ScSb₃Se₄Te₂ (space group Cm), ultrathin sheet, 2 layers / r²SCAN+D3(BJ) (remark: doubtful) / CBM depth below vacuum 5.6 eV
AgSbS₂ (010) surface (space group Pnma), 9.6 Å film / GGA-PBEsol / CBM depth below vacuum 4.2 eV
Cd₅S₃SeTe (010) surface (space group Imm2), 4.3 Å film / DFT-LDA / CBM depth below vacuum 4.0 eV
HgAgRbTe₂ (100) surface (space group C2/m), 6.9 Å film / mBEEF / CBM depth below vacuum 3.3 eV
BNbO₄ (110) surface (space group F4̄3m), 5.4 Å film / HSE06 hybrid DFT / CBM depth below vacuum 4.6 eV
TaInOBr₄ (space group C2), ultrathin sheet, 4 layers / GGA-PBEsol / CBM depth below vacuum 5.3 eV
AlYN₂ (100) surface (space group Pna2₁), 11.9 Å film / r²SCAN+D3(BJ) / CBM depth below vacuum 1.5 eV
ordered PbSe₀.₅Te₀.₅ (110) surface (space group P2/m), 11.5 Å film / HSE12 / CBM depth below vacuum 3.8 eV
Cu₂GeS₂Te (100) surface (space group Imm2), 3.9 Å film / HSEsol / CBM depth below vacuum 4.1 eV
KHO (010) surface (space group P2₁/c), 9.8 Å film / r2SCAN meta-GGA / CBM depth below vacuum 0.6 eV
Ac2SiBr2 (space group P-3m1), sheet, 2 layers / HISS / CBM depth below vacuum 4.0 eV
ReAcMgO₆ (112̄0) surface (space group P312), 5.2 Å film / GGA-PBEsol / CBM depth below vacuum 4.7 eV
RbLi2F3 (space group Immm), (100) surface, 7.7 Å film / r2SCAN meta-GGA / CBM depth below vacuum 0.5 eV
ordered In₀.₄Al₀.₆Sb (010) surface (space group Imm2), 11.1 Å film / GGA-PBEsol / CBM depth below vacuum 4.2 eV
SrRh2O6 (space group P-31m), (11-20) surface, 10.4 Å film / r²SCAN+D3(BJ)-ATM / CBM depth below vacuum 5.7 eV
Te2Se (space group R3m), sheet, 2 layers / TASK (remark: doubtful) / CBM depth below vacuum 5.1 eV
PdRa₂O₃ (010) surface (space group Immm), 8.2 Å film / MGGAC / CBM depth below vacuum 2.2 eV
Bi₂Se₂Te, Se-site P (PSe) (6-fold site) in a sheet, 1 in 14 / HSE06 hybrid DFT (remark: doubtful) / CBM depth below vacuum 5.5 eV
Al₂CuAgS₄ (100) surface (space group I4̄2m), 8.0 Å film / HSE06 hybrid DFT / CBM depth below vacuum 4.8 eV
EuSnF7 (space group P21), (001) surface, 8.1 Å film / HSE06 hybrid DFT / CBM depth below vacuum 7.1 eV
GaCuSTe (010) surface (space group Cc), 4.0 Å film / r2SCAN meta-GGA / CBM depth below vacuum 3.5 eV
BaPbI, sheet / GGA-PBEsol / CBM depth below vacuum 4.5 eV
CoTeBr (space group C2/m), ultrathin sheet, 1 layer / r2SCAN meta-GGA / CBM depth below vacuum 4.4 eV
La₂NSeF (110) surface (space group C2/m), 11.4 Å film / HSE06 hybrid DFT / CBM depth below vacuum 2.1 eV
CuBaSb (112̄0) surface (space group P6₃/mmc), 9.1 Å film / GGA-PBEsol / CBM depth below vacuum 2.7 eV
PtSrH₄ (001) surface (space group Immm), 10.5 Å film / GGA-PBEsol / CBM depth below vacuum 4.2 eV
AlGa₂AsSe₃ (010) surface (space group Cm), 3.9 Å film / HSE12 / CBM depth below vacuum 3.0 eV
PH₄Br (space group P4/nmm), ultrathin sheet, 3 layers / PBEsol+D3(BJ) / CBM depth below vacuum 2.6 eV
GeSi5 (space group P2/c), (010) surface, 10.9 Å film, hydrogen-capped / optB88-vdW (remark: doubtful: the cell's symmetry or starting geometry may have kept it from a lower structure) / CBM depth below vacuum 3.7 eV
IrKS₂ (112̄0) surface (space group R3̄m), 7.4 Å film / HSEsol / CBM depth below vacuum 2.8 eV
PbLaSbO₆ (112̄0) surface (space group P312), 10.9 Å film / GGA-PBEsol / CBM depth below vacuum 5.2 eV
InAgMg₂S₄ (010) surface (space group Cm), 4.1 Å film / HSEsol / CBM depth below vacuum 3.5 eV